Simulation summary

We ran DFT-r2SCAN on the W-vacancy pair (WHf–VHf) in monoclinic hafnium oxide (net charge -2 e) (remark: such values missed their lab check, which had only other elements) and found that its initial-state Hf 4f binding-energy shift from the perfect crystal (one atom 3.6 Å from the defect's centre) is -0.73 eV, its initial-state Hf 4f binding-energy shift from the perfect crystal (one atom 4.3 Å from the defect's centre, the lower in value of 2 sorts there) is -0.72 eV, its initial-state Hf 4f binding-energy shift from the perfect crystal (one atom 4.3 Å from the defect's centre, the higher in value of 2 sorts there) is -0.54 eV and its initial-state Hf 4f binding-energy shift from the perfect crystal (one atom 4.5 Å from the defect's centre) is -0.46 eV. When the Ga-H pair (Ga_Hf–H_i) in HZO (Pc, #7) (ferroelectric orthorhombic phase with alternating (001) planes of Hf and Zr, q = 0) is calculated with DFT-r2SCAN (remark: such values missed their lab check, which had only other elements), the initial-state Hf 4f binding-energy shift from the perfect crystal (one atom 3.2 Å from the defect's centre) is 0.16 eV, the initial-state Zr 3d binding-energy shift from the perfect crystal (one atom 3.3 Å from the defect's centre) is 0.12 eV, the initial-state Hf 4f binding-energy shift from the perfect crystal (one atom 3.4 Å from the defect's centre) is -0.18 eV, the initial-state Zr 3d binding-energy shift from the perfect crystal (one atom 3.4 Å from the defect's centre) is -0.21 eV and the initial-state Zr 3d binding-energy shift from the perfect crystal (one atom 4.2 Å from the defect's centre) is -0.07 eV. When a Hf vacancy (VHf) in hafnon (hafnium silicate) (net charge -4 e) is calculated with DFT-r2SCAN (remark: such values missed their lab check, which had only other elements; the frozen core may make Hf's shifts 10 to 20% too large), the initial-state Hf 4f binding-energy shift from the perfect crystal (mean over 4 atoms 3.5 Å from the defect's centre) is -1.55 eV.